First-principles data

We ran r2SCAN meta-GGA on ZrMn2BC in Cmcm and found that its N(EF) is 0.42 per eV per atom.

When In3CrF6 in P4/mnc is calculated with r2SCAN+U, the electron effective mass in the ab plane is 0.53 m_e and the electron effective mass along c is 0.40 m_e.

We ran r2SCAN+rVV10 on Mo2Te3Se in P-6m2 and found that its average QTAIM atomic volume of Mo is 15.6 Å³, its average QTAIM atomic volume of Te is 29.6 Å³ and its average QTAIM atomic volume of Se is 26.0 Å³.

When V2PtN in P6_3/mmc is calculated with r2SCAN meta-GGA, the Im ε_inter at ħω = 3 eV is 16 and the Im ε_inter at ħω = 5 eV is 9.7.

We ran r2SCAN meta-GGA on La2CoAu in R-3m and found that its zz component of the La electric-field-gradient tensor in its principal axis system is -2.24 ×10²¹ V/m², its La quadrupolar asymmetry parameter ηQ is 0.00, its magnitude of the La quadrupole coupling constant is 11.2 MHz, its frequency of the uppermost La NQR line is 2.39 MHz, its zz component of the Co electric-field-gradient tensor in its principal axis system is -1.02 ×10²¹ V/m² and its Co quadrupolar asymmetry parameter ηQ is 0.00.

We ran r2SCAN+U on Y2NiCoO6 in P2_1/c and found that its zz component of the Co electric-field-gradient tensor in its principal axis system is 12.6 ×10²¹ V/m², its Co quadrupolar asymmetry parameter ηQ is 0.67, its magnitude of the Co quadrupole coupling constant is 128 MHz and its frequency of the uppermost Co NQR line is 26.1 MHz.

When BaYPt2Ga2 in P-3m1 is calculated with r2SCAN meta-GGA, the DOS at the Fermi level (SOC included) is 0.45 per eV per atom.

When LaPtAl in Pbcm is calculated with r2SCAN meta-GGA, the N(EF) is 0.62 per eV per atom.

When TiNb2Pd in P4mm is calculated with r2SCAN meta-GGA, the minimum Nb–Nb interatomic distance is 2.78 Å, the shortest Ti–Nb distance is 2.78 Å and the shortest Ti–Pd distance is 2.79 Å.

When CsCdCmSe3 in Cmcm is calculated with r2SCAN+rVV10, the zz component of the Cs electric-field-gradient tensor in its principal axis system is 4.42 ×10²¹ V/m², the Cs quadrupolar asymmetry parameter ηQ is 0.21, the magnitude of the Cs quadrupole coupling constant is 0.367 MHz, the frequency of the uppermost Cs NQR line is 0.078 MHz, the zz component of the Cd electric-field-gradient tensor in its principal axis system is -7.50 ×10²¹ V/m² and the Cd quadrupolar asymmetry parameter ηQ is 0.04.

We ran r2SCAN meta-GGA on Ir4Ge5 in P-4c2 and found that its shortest Ir–Ge distance is 2.40 Å.

We ran r2SCAN meta-GGA on FeIr2Pt in P2/m and found that its maximum ρλ over the transport axes is 14.1 ×10⁻¹⁶ Ω m².

When Cs2WS4 in P21/m is calculated with r2SCAN+rVV10, the energy above the ground-state hull is 17 meV atom⁻¹, the E_coh per atom is 4.38 eV/atom, the density ρ is 4.12 g/cm^3 and the heat of formation with spin-orbit effects included is -1.195 eV/atom.

We ran r2SCAN+rVV10 on C5H6AgN3O2 in Fdd2 and found that its incompressibility is 23 GPa.

We ran r2SCAN meta-GGA on FeCo2Al4 in I4/mmm and found that its unscreened plasma frequency is 3.07 eV, its root-mean-square Fermi velocity is 4.60 ×10⁵ m/s, its electrical resistivity times electron MFP is 25.6 ×10⁻¹⁶ Ω m², its smallest principal plasma frequency is 2.81 eV, its highest plasma frequency ωp in any direction is 3.19 eV and its product of resistivity and electron mean free path along the most favourable axis is 23.2 ×10⁻¹⁶ Ω m².

When Sr2CuGe2Si in Fmmm is calculated with r2SCAN meta-GGA, the N(EF) is 0.15 per eV per atom.

We ran r2SCAN meta-GGA on Y12Co6Sn in Im-3 and found that its minimum Co–Co interatomic distance is 2.16 Å, its shortest Y–Co distance is 2.71 Å and its shortest Y–Sn distance is 3.49 Å.

When Na3PaV2Te6 in C2/m is calculated with r2SCAN+rVV10, the effective mass of holes at 3° to the c-axis is 6.1 m_e, the hole effective mass mh* at 3° from the (100) normal is 12 m_e and the hole effective mass along b is 19 m_e.

When La2ZnO4 in C2/m is calculated with HSE06 hybrid DFT, the computed band gap is 4.63 eV.

We ran r2SCAN meta-GGA on Ba4Bi3O11 in Amm2 and found that its real relative permittivity (n² − k²) at 633 nm is 4.2 and its Im(ε) at 633 nm is 2.4.

When RbCaTiCl6 in C2/c is calculated with r2SCAN+U+rVV10 shifted to the HSE06 gap, the long-wavelength refractive index is 1.66, the high-frequency dielectric constant ε∞ is 2.77, the refractive index at 589 nm is 1.69, the long-wavelength birefringence is 0.024, the birefringence at 589 nm is 0.028 and the νd is 30.

When Ni2IrPdAl4 in R-3m is calculated with r2SCAN meta-GGA, the Im ε_inter at ħω = 0.5 eV is 71, the Im ε_inter at ħω = 0.75 eV is 73, the Im ε_inter at ħω = 1 eV is 43, the Im ε_inter at ħω = 1.25 eV is 19, the Im ε_inter at ħω = 1.5 eV is 12 and the Im ε_inter at ħω = 2 eV is 7.2.

We ran r2SCAN meta-GGA on Na4Cr3VSe8 in R-3m and found that its average QTAIM atomic volume of Na is 9.4 Å³, its average QTAIM atomic volume of Cr is 10.9 Å³, its average QTAIM atomic volume of V is 10.9 Å³ and its average QTAIM atomic volume of Se is 31.5 Å³.

We ran r2SCAN+U+rVV10 on Mn3Sb2O4Br4 in Cmce and found that its average QTAIM atomic volume of Mn is 12.4 Å³, its average QTAIM atomic volume of Sb is 23.2 Å³, its average QTAIM atomic volume of O is 15.1 Å³ and its average QTAIM atomic volume of Br is 37.8 Å³.